First-principles data

r2SCAN+rVV10 run on Al_3 cluster on TiN(111) with F at 100% of the next-layer N sites, most favorable lying-down configuration (remark: a lower flat form between the capping groups may have been missed; the flat form may be barely stable, or a saddle; an idealized termination) finished: r_min(Al-Al) within the cluster = 2.50 Å, nearest-neighbour distance to surface F = 3.50 Å, cluster charge by Bader (QTAIM) partitioning = 0.13 e, total Hirshfeld spin moment of the cluster = 0.9 μB, metal–support adhesion energy of the whole cluster, with the free cluster held in its adsorbed shape (positive if bound) = 0.31 eV